Simulation summary

Task: estimate the r2SCAN meta-GGA result for tetragonal Mo4 Si3 V1 (I4/mcm).
Answer: total magnetic moment per atom 0.00 μB per atom